Simulation summary

Task: estimate the HSE06-D3(BJ) on r2SCAN+rVV10 geometries result for one H2 molecule on free-standing graphene with a six-atom hole (one ring) (remark: r2SCAN+rVV10 missed its lab check on the few such cases measured; one such state, which may not be the lowest).
Answer: energy relative to the free gas (dissociated and chemisorbed) -5.47 eV

Task: estimate the HSE06-D3(BJ) on r2SCAN+rVV10 geometries result for a single Kr atom on freestanding graphene with one N-substituted nanopore (six-carbon ring removed, all 6 rim C atoms replaced) (remark: r2SCAN+rVV10 missed its lab check on the few such cases measured; partly strain, at r2SCAN+rVV10's lattice constant).
Answer: permeation TS energy (gas-phase reference) 1.10 eV and energy barrier E_b for crossing the membrane from the physisorption well 1.30 eV

Q: What does HSE06-D3(BJ) on r2SCAN+rVV10 geometries give for a single Ar atom on freestanding graphene with one N-substituted nanopore (six-carbon ring removed, all 6 rim C atoms replaced) (remark: r2SCAN+rVV10 missed its lab check on the few such cases measured; partly strain, at r2SCAN+rVV10's lattice constant)?
A: The permeation TS energy (gas-phase reference) is 0.67 eV and the energy barrier E_b for crossing the membrane from the physisorption well is 0.81 eV.

Task: estimate the rev-vdW-DF2 on r2SCAN+rVV10 geometries result for one H2 molecule on free-standing monolayer h-BN with a single B vacancy (remark: r2SCAN+rVV10 missed its lab check on the few such cases measured; one such state, which may not be the lowest).
Answer: energy relative to the free gas (dissociated and chemisorbed) -5.22 eV

Q: What does RPBE-D3(0) on r2SCAN+rVV10 geometries give for an individual Ar atom on a suspended single-layer h-BN membrane with an isolated boron monovacancy (remark: r2SCAN+rVV10 missed its lab check on the few such cases measured; partly strain, at r2SCAN+rVV10's lattice constant)?
A: The permeation TS energy (gas-phase reference) is 5.46 eV and the energy barrier E_b for crossing the membrane from the physisorption well is 5.56 eV.

Q: What does RPBE-D3(0) on rev-vdW-DF2 geometries give for a single He atom interacting with a perfect free-standing monolayer of 1H-TaS₂ (remark: r2SCAN+rVV10 missed its lab check on the few such cases measured; partly strain, at rev-vdW-DF2's lattice constant)?
A: The permeation TS energy (gas-phase reference) is 3.44 eV, the energy barrier E_b for crossing the membrane from the physisorption well is 3.47 eV and the activation energy E_a from the in-pore minimum to the highest point of the crossing path is 0.85 eV.

Task: estimate the r2SCAN+rVV10 result for one He atom on free-standing graphene with a Stone-Wales defect (remark: r2SCAN+rVV10 missed its lab check on the few such cases measured).
Answer: permeation TS energy (gas-phase reference) 5.45 eV, physisorption energy (negative if bound) -0.017 eV and energy barrier E_b for crossing the membrane from the physisorption well 5.47 eV

Task: estimate the r2SCAN+rVV10 result for one H2 molecule on free-standing monolayer 1H-MoS2 with one S vacancy in the upper face (remark: r2SCAN+rVV10 missed its lab check on the few such cases measured; one such state, which may not be the lowest).
Answer: energy relative to the free gas (dissociated and chemisorbed) -0.262 eV

Task: estimate the RPBE-D3(0) on r2SCAN+rVV10 geometries result for a pristine freestanding hexagonal SiO₂ bilayer with one HF molecule on it (remark: r2SCAN+rVV10 missed its lab check on the few such cases measured; partly strain, at r2SCAN+rVV10's lattice constant).
Answer: permeation TS energy (gas-phase reference) 0.192 eV, energy barrier E_b for crossing the membrane from the physisorption well 0.365 eV and activation energy E_a from the in-pore minimum to the highest point of the crossing path 0.39 eV

Q: What does RPBE-D3(0) on r2SCAN+rVV10 geometries give for one He atom on free-standing monolayer h-BN with a four-atom hole (one N and its three neighbours) whose 6 rim atoms are replaced by O (remark: r2SCAN+rVV10 missed its lab check on the few such cases measured; partly strain, at r2SCAN+rVV10's lattice constant)?
A: The permeation TS energy (gas-phase reference) is 0.146 eV and the energy barrier E_b for crossing the membrane from the physisorption well is 0.179 eV.

Q: What does rev-vdW-DF2 on r2SCAN+rVV10 geometries give for a single krypton atom on a perfect, unsupported hexagonal SiO₂ double layer (remark: r2SCAN+rVV10 missed its lab check on the few such cases measured; partly strain, at r2SCAN+rVV10's lattice constant)?
A: The permeation TS energy (gas-phase reference) is 1.83 eV, the energy barrier E_b for crossing the membrane from the physisorption well is 1.95 eV and the activation energy E_a from the in-pore minimum to the highest point of the crossing path is 1.49 eV.

Task: estimate the RPBE-D3(0) on r2SCAN+rVV10 geometries result for one Ne atom on free-standing graphene with a ten-atom hole (two fused rings) whose 8 rim atoms each carry one H (remark: r2SCAN+rVV10 missed its lab check on the few such cases measured; partly strain, at r2SCAN+rVV10's lattice constant; only a gas that has settled in a well meets a barrier).
Answer: permeation TS energy (gas-phase reference) -0.050 eV

Q: What does RPBE-D3(0) on r2SCAN+rVV10 geometries give for one He atom on free-standing monolayer 1H-MoS2 with one S vacancy in the upper face (remark: r2SCAN+rVV10 missed its lab check on the few such cases measured; partly strain, at r2SCAN+rVV10's lattice constant)?
A: The permeation TS energy (gas-phase reference) is 5.30 eV and the barrier to pass through the sheet from its physisorption well on the upper side is 5.33 eV.

Q: What does RPBE-D3(0) on r2SCAN+rVV10 geometries give for one Xe atom on unsupported pristine single-layer graphene (remark: r2SCAN+rVV10 missed its lab check on the few such cases measured; bonds of the sheet break open; partly strain, at r2SCAN+rVV10's lattice constant)?
A: The permeation TS energy (gas-phase reference) is 19.05 eV and the energy barrier E_b for crossing the membrane from the physisorption well is 19.20 eV.

Q: What does r2SCAN+rVV10 give for one Ar atom on free-standing pristine monolayer InSe (remark: r2SCAN+rVV10 missed its lab check on the few such cases measured)?
A: The permeation TS energy (gas-phase reference) is 4.96 eV, the physisorption energy (negative if bound) is -0.084 eV, the energy at the in-pore minimum relative to the free gas is 2.28 eV, the energy barrier E_b for crossing the membrane from the physisorption well is 5.04 eV and the activation energy E_a from the in-pore minimum to the highest point of the crossing path is 2.68 eV.

Task: estimate the rev-vdW-DF2 on r2SCAN+rVV10 geometries result for one O2 molecule on free-standing monolayer 1H-WSe2 with two Se vacancies, one in each face and as close as they can be (remark: r2SCAN+rVV10 missed its lab check on the few such cases measured; one such state, which may not be the lowest).
Answer: energy relative to the free gas (dissociated and chemisorbed) -8.71 eV